crystal	case	method	remark	transition level above valence band of amorphous La2O3 (0/-1) [eV]
interstitial-type O defect near the boundary of non-crystalline La2O3 on non-crystalline SiO2	2.0 Å into the amorphous SiO2 from interface 1, bonded to 1 La + 1 O + 1 Si at charge 0, bonded to 2 Si at charge -2	HISS	one site in one model; a metastable level in HSE06; the defect moves or rebonds away from this site; not converged with the cell's size; its depth differs with its charge; the same calculation in HSE06 missed its lab check	2.39